Computed values

gaseous [VI4]2 was studied in PBE0-D3(BJ) (remark: a ground state's spin is unsure), where its permanent dipole moment equals 0.00 D, its highest occupied molecular orbital eigenvalue, ε_HOMO equals -7.15 eV, its calculated E_gap (HOMO-LUMO) equals 2.53 eV, its zero-point vibrational energy equals 17.7 kJ mol⁻¹, its S° at T = 298 K equals 667 J/(mol K) and its harmonic vibrational frequency of the most intense IR band equals 320 cm⁻¹.
Within LDA on r²SCAN+rVV10 geometries, a free-standing (111) slab of polar orthorhombic (Pca21) HfO2 with 8 cation layers (unpassivated film, lattice optimized in the film plane, pre-relaxation areas, c is the polar axis) (remark: not checked against measurements; includes the effect of the field from its faces' net charge) is found to have a slab energy in excess of the bulk crystal divided by the total area of both surfaces of 1.735 J m-2 and an energy difference E − Em (m: bulk monoclinic P21/c phase) of 352.6 meV per cation.
Within LDA, a stack of WSe2, MoSe2 and WSe2 (bottom to top) in AbA CaC AcA stacking (sites lettered from the bottom, anions in capitals, strained to a common lattice) (remark: not checked against measurements) is found to have an Ev vs. top-surface vacuum level of -5.148 eV and an E_CBM − E_vac (top side) of -4.153 eV.
Within HSE06, the Ti_Hf defect in HZO (HfZrO4) (space group Pc) (polar orthorhombic phase, Hf and Zr in alternate (001) planes, charge +1, spin 1/2, about C1 symmetry, nucleus: Ti with 7 O at 1.89 to 2.30 Å, part of the defect, 2.14 Å from the atom with the most spin) (remark: transition-metal guests' couplings missed their lab check; a lower, rearranged state exists; much of the isotropic part may be the PAW potential's error; the orbital term is left out, and may be large) is found to have a ⁴⁷Ti Fermi contact term a_iso of 3.40 MHz.
one P atom filling a single Ta vacancy 1.3 Å beneath the Al-terminated (110) facet of Al3Ta (P displaced from the lattice site after relaxation) was studied in RPBE on rescaled rev-vdW-DF2 geometries (remark: the same calculation in rev-vdW-DF2 missed its lab check on pure metals), where its ΔE for host + PH3(g) → host with P in place of one Ta + 3/2 H2(g) + Ta(s) equals 1.92 eV and its segregation energy ΔE_seg referenced to a like site 4.0 Å beneath the surface (negative values favour this site) equals -0.23 eV.
a +2 charged peroxide defect (self-trapped holes) in amorphous indium gallium zinc oxide (In:Ga:Zn = 2:1:2) (in the few-Å vicinity of a VBM O atom, initially threefold coordinated (Zn 1.98 Å, In 2.13 Å, In 2.14 Å), electron chemical potential at the CBM, w.r.t. the pristine film) was studied in r²SCAN (remark: a learned potential made the glass; not checked against measurements, and a related check on crystals missed; one site in one model), where its formation energy in charge state +2 equals 1.80 eV.
Within rev-vdW-DF2, the reaction SiCl3I* → SiCl2I* + Cl* on Si-terminated Mo3Si(110) (remark: this method missed its lab check; an adsorbed state has a lower form, perhaps behind a barrier; DFT didn't follow the whole path) is found to have a transition-state energy relative to the adsorbed reactant of 0.09 eV.
the gas-phase reaction Ir(acac)(cod) → Ir(acac) + cod (acac: acetylacetonate, cod: 1,5-cyclooctadiene) was studied in a collision-limit estimate on r²SCAN-D4//PBE0-D3(BJ) with Lindemann falloff (remark: not checked against measurements), where its decadic logarithm of the maximum rate coefficient in s⁻¹ at 300 °C in 100 Pa of N2 equals -24.2.